{"formula": "(1 1 1)-oriented cubic TiAl2 surface", "sg": "Fm-3m", "case": "17.8-Å-thick slab", "xc": "PBEsol", "surface energy [J m-2]": 1.4}
{"formula": "HgZnSSe", "sg": "P3m1", "case": "(11-20) surface, 8.1 Å film", "xc": "PBEsol", "IP [eV]": 5.7}
{"formula": "rhombohedral NiPd2Pt", "sg": "R3m", "xc": "r2SCAN", "remark": "doubtful", "density of states N(E) averaged over approximately EF ± 0.4 eV [states/eV per atom]": 1.144}
{"formula": "Nb3S4", "sg": "P63/m", "case": "neutral Nb vacancy, 28-atom cell, S-rich", "xc": "r2SCAN", "formation energy [eV]": -0.7}